DFT results

r²SCAN predicts that rhombohedral Mg2Hf2Rh3 [R-3m] has a density of states at the Fermi level with spin-orbit coupling of 0.53 per eV per atom and an E_coh (SOC) of 5.19 eV per atom. r²SCAN gives tetragonal ScHf2Al2 [P4/mbm] a density of states at the Fermi level with spin-orbit coupling of 0.92 per eV per atom and an E_coh (SOC) of 4.99 eV per atom. r2SCAN + spin-orbit coupling gives orthorhombic Rb4AgBr3 [Cmmm] a r2SCAN band gap with spin-orbit coupling of 2.35 eV. r²SCAN predicts that Ag4Au7Ge [P-1] has a plasma frequency ωp of 6.04 eV, a root mean square (RMS) electron velocity on the Fermi surface of 9.40 ×10⁵ m/s, a ρ·λ of 13.5 ×10⁻¹⁶ Ω m², a smallest principal plasma frequency of 5.72 eV, a maximum plasma frequency of 6.51 eV and a ρλ product along the best axis of 11.9 ×10⁻¹⁶ Ω m². r2SCAN+U shifted to the HSE06 gap gives monoclinic Ca2VF8 [C2/m] a direct optical absorption onset E_onset at 1 μm⁻¹ of 5.28 eV, a calculated absorption onset relative to the band gap of 1.62 eV, a direct optical absorption onset E_onset at 10 μm⁻¹ of 6.22 eV, an absorption coefficient at 589 nm from direct transitions of 0.00 per μm and an ideal solar conversion efficiency of a 0.5 micron thick PV cell without phonon-assisted absorption of 0.1 %. r²SCAN predicts that tetragonal La5Ge2As [I4/mcm] has an atomic volume of 28.7 Å3/atom. r2SCAN + spin-orbit coupling gives trigonal Sr2LaFe3O9 [P-3m1] a magnetocrystalline anisotropy energy per unit volume of -0.12 MJ/m³ and a magnetocrystalline energy of -0.043 meV per magnetic atom. HSE06 gives cubic Cs2AgScF6 [Fm-3m] a calculated Eg (direct) of 5.96 eV and a calculated band gap including spin-orbit coupling of 5.65 eV. r²SCAN gives Sr3Al2Si3 [Cmcm] an abs. cross section per particle volume (small sphere in water, 400–700 nm) of 14 μm²/μm³ and an abs. cross section per particle volume (small sphere in water, 700–1350 nm) of 8.9 μm²/μm³. r2SCAN shifted to the HSE06 gap predicts that monoclinic RuSbTe [P2_1] has a refractive index for 589 nm light polarised parallel to the b-axis of 5.04, a refractive index n at 589 nm for polarisation normal to (100) of 5.00 and a nc(589 nm) of 5.36. HSE06 predicts that orthorhombic Ca2MgAsP [Cmc2_1] has a calculated bandgap energy of 2.04 eV. r²SCAN gives tetragonal MnZn2Ga [I4/mmm] a DOS at EF of 0.41 per eV per atom. r²SCAN predicts that V6WCr [Cmmm] has a W-site Vzz of -3.18 ×10²¹ V/m² and an EFG asymmetry parameter η at the W site of 0.80. r²SCAN gives tetragonal La2FeIr4Ge3 [P-4m2] an atomic volume of 18.5 Å3/atom. r2SCAN+rVV10 predicts that vacancy-ordered double perovskite Cs2TiI6 has a formation energy from the elements of -1.33 eV per atom. r2SCAN+rVV10 shifted to the HSE06 gap gives Rb3SrCd2Cl9 [P-3m1] a direct optical absorption onset E_onset at 1 μm⁻¹ of 5.14 eV, a calculated absorption onset relative to the band gap of 0.48 eV, a direct optical absorption onset E_onset at 10 μm⁻¹ of 5.70 eV, an absorption coefficient at 589 nm from direct transitions of 0.00 per μm and an ideal solar conversion efficiency of a 0.5 micron thick PV cell without phonon-assisted absorption of 0.0 %.